Computed values

r2SCAN+U run on cubic perovskite RbMnCl3 finished: mean atomic volume = 26.1 Å³/atom
r2SCANh run on Cu2TiGa (Fm-3m) finished: mean atomic volume = 13.2 Å³/atom
r2SCAN+rVV10 run on Rb2CuMnCl6 (P4/mbm) finished: mean atomic volume = 24.0 Å³/atom
PBE run on ZrPtSb (F-43m) finished: mean atomic volume = 22.5 Å³/atom